First-principles data

| formula | symmetry | system | functional | remark | result |
|---|---|---|---|---|---|
| β-Ga$_2$O$_3$ | - | manganese substituting for gallium (Mn$_{\mathrm{Ga}}$), +1 charge state, spin-3/2, at the Ga site with 6 O neighbors at an average distance of 2.00 Å, near-Cs symmetry | PBEsol on HSE06 geometries | - | summed spin population Σρ(Ga) 0.05 electrons; summed spin population Σρ(Mn) 2.72 electrons; summed spin population Σρ(O) 0.23 electrons |
| low-density amorphous InGaZnO$_4$ (5.53 g/cm³) | - | In atom (with a share of the trapped electrons; neighbours O at 2.22, 2.28, 2.34, 2.40 and 2.43 Å; nearest metal In at 3.03 Å; 2.95 Å from the defect) at interstitial H (charge -1; as a hydroxyl; nearest metals In at 2.6 Å, In at 2.7 Å, In at 2.9 Å, Ga at 3.1 Å and In at 3.3 Å) | HSE06 on r²SCAN geometries | such values missed their lab check, which had only other elements; a learned potential made the glass; metals trap two of the electrons, and in HSE06 such forms are almost never as stable as charge +1 | ¹¹⁵In quadrupole coupling C_Q (eQV_zz/h) -287 MHz; quadrupolar asymmetry parameter η$_Q$ 0.38 |
| baddeleyite-type HfO$_2$ | - | iridium interstitial defect (Ir$_{\mathrm{i}}$), q = +3 | r²SCAN | - | Bader charge of one O atom 3.4 Å from the defect center -1.35 e; 2-atom average of the O net atomic charge (Bader) at 4.1 Å from the defect center -1.34 e |
| the aqueous cleavage of the Si-N bond of Si(NHSiH3)2F-NHSiH3 (a cluster model of silicon nitride) by HF2⁻ | - | 3 further explicit waters, etchant at 1 mol/L, associative path | r²SCAN-D4/SMD//B3LYP-D4 | this method missed its lab check; ωB97M-V's Si-N barriers are far below those from measured etch rates | effective activation Gibbs energy at 25 °C (maximum rise above the lowest preceding minimum, reactants included) 31.8 kJ/mol; log10 of the reaction rate per bond in 1/s from the Eyring equation at 25 °C with 1 M etchant 7.2 |
| clean Si(001)-2×1 at an in-plane strain of −1.5% | - | reaction SiHCl3(g) → SiHCl2* + Cl* (dissociative adsorption; the two halves go to the two atoms of one dimer) at whichever two nearby dimer atoms give the lowest path (bare Si and bare Si), slab model with a 2.29 nm² lateral cell | r²SCAN+rVV10 | - | ΔE$_{ZPE}$ of the intrinsic activation barrier (adsorbed state → TS) -0.01 eV; ZPE correction to the apparent activation barrier, measured from the separated reactants 0.00 eV; zero-point energy correction to the adsorption energy before reaction 0.01 eV; zero-point vibrational contribution to the energy of reaction, with the separated reactants as the zero of energy and the product as the final state 0.03 eV |
| Al/Mo(110) adlayer system with atomic Al | - | slab area 1.12 × 10⁻¹⁴ cm² per cell | rev-vdW-DF2 | lies above a mixture of thinner and denser layers in rev-vdW-DF2 | work function Φ at 8.9 nm⁻² 4.43 eV; layer-averaged Bader charge of the adsorbates at a surface density of 8.9 nm⁻² 0.29 e |
| the gas-phase reaction IrCl(CO)2 → IrCl(CO) + CO | - | - | ωB97M(2)//PBE0-D3(BJ) | not checked against measurements; spin-orbit coupling is treated only roughly | bond dissociation enthalpy at 298 K 268.9 kJ/mol |
| β-Si$_3$N$_4$(0001) with mixed NH$_2$ (6.0 per nm²) and NH (6.0 per nm²) termination | - | reaction N-H* + SiMe3(NEt2) → N-SiMe3* + HNEt2 (first ligand exchange), slab model with a 1.50 nm² lateral cell | RPBE//r²SCAN+rVV10 | r2SCAN+rVV10 missed its lab check on barriers; a higher saddle may lie on the way | activation barrier relative to the adsorbed state 2.42 eV; E$_{TS}$ − E(separated reactants) 2.79 eV |
| gas-phase reaction Rh(MeCp)(chd) → Rh(cyclo[CH2CHCHCHCHCH]) + cyclo[C(CH3)CHCH2CHCH] | - | chd: 1,3-cyclohexadiene | CCSD(T)//PBE0-D3(BJ) | the same calculation in ωB97M-V missed its lab check on main-group barriers; the saddle lies below the separated products | ΔH‡(298 K), single step 308.8 kJ/mol |
| amorphous In-Zn-O with In:Zn = 1:1 | - | O atom (bonded to 1 In and 3 Zn; 3.14 Å from the defect) at an O vacancy holding two H (charge +2; as one H on metal and a hydroxyl; the missing O was bonded to 4 In; nearest metals In at 1.9 Å, In at 2.2 Å, In at 2.3 Å, In at 2.3 Å and Zn at 3.5 Å) | HSE06 on r²SCAN geometries | such values missed their lab check; a learned potential made the glass | C_Q (e²qQ/h) of ¹⁷O -1.68 MHz |
| 4H-SiC(0001), with one OH on each top Si atom | - | ordered monolayer of the silanetriol C18H40O3Si (O-H* + R-Si(OH)3 → O-Si(OH)2R* + H2O, R = octadecyl), 3.49 molecules per nm², 2 per cell | rev-vdW-DF2 | this kind of calculation missed its lab check; on the hexagonally stacked one of this polytype's two terraces; such tilts were far too large; the silanes aren't cross-linked; a proton has passed between the heads, so the equation gives their average form | average angle between the molecular tails and the surface normal 53 deg |
| clean a-Al$_2$O$_3$ surface | - | HfCl4 adsorbed, 1.11 nm² of surface per supercell | rev-vdW-DF2//r²SCAN+rVV10 | this method missed its lab check on desorption; one patch of a glass that a learned potential made | energy change on adsorption of the intact molecule (negative if bound) -2.72 eV |
| tetragonal BaO$_3$Ti | - | lanthanum substituting for barium (La$_{\mathrm{Ba}}$), chemical potentials referenced to the elemental phases | r²SCAN with HSE06 band edges | the perfect host is probably unstable at 0 K; not checked against measurements | defect formation energy with E$_F$ halfway between the VBM and CBM -2.62 eV; favored charge state for the Fermi level at the gap center 1 e |
| polar orthorhombic ZrO$_2$ (space group 29) with a cation-site Ge fraction of 6.25% | - | coherently strained (001) film, +1% biaxial, disorder represented by one Zr$_{30}$Ge$_2$O$_{64}$ quasirandom cell, single ferroelectric domain, 1-axis long, 3-axis parallel to the fluorite-referenced polarization | r²SCAN | not checked against measurements | piezoelectric strain coefficient d$_{33}$,f of a clamped thin film, normal to the film plane -5.58 pm/V |
| Σ29 (423)[11-2] symmetric tilt grain boundary in diamond-cubic C | - | - | GGA-PBEsol | from thin grains and few k-points, so it can be tenths of an eV off | highest occupied level minus bulk valence band maximum -0.19 eV; lowest unoccupied level minus the bulk CBM 0.04 eV |
| AlRh | No. 221 | free-standing (100) slab, 0.74 nm thick,, 5 atomic layers, Al-terminated on both sides, T = 300 K, transport along [011] | PBEsol on rescaled r²SCAN geometries | not checked against measurements; functionals differ widely on its moments | G$_{ball}$/W (ΔE$_F$ = -0.2 eV) 4.63 G₀/nm; G$_{ball}$/W (ΔE$_F$ = -0.1 eV) 5.95 G₀/nm; G$_{ball}$/W (ΔE$_F$ = +0.1 eV) 8.26 G₀/nm; G$_{ball}$/W (ΔE$_F$ = +0.2 eV) 11.0 G₀/nm |